compound	space group	case	functional	result	experimental value
Zn4SiO6	P21	-	r2SCAN	total magnetic moment per atom 0.00 μB/atom	-
indium(III) selenide (In2Se3)	P63mc	-	QSGW	E_g^dir (QSGW) 1.57 eV	In2Se3 (phase not stated): smallest direct gap 1.42 eV (direct)
CrVN2	P-3m1	(10-10) surface	r2SCAN	surface energy 2.28 J m-2	-
Sn4Sb2Te	R-3m	-	r2SCAN	ρ 6.59 g/cm³; energy above the convex hull of competing phases 37 meV atom⁻¹; E_coh per atom 2.94 eV atom⁻¹; electronic density of states at the Fermi level N(E_F) 0.19 per eV per atom	-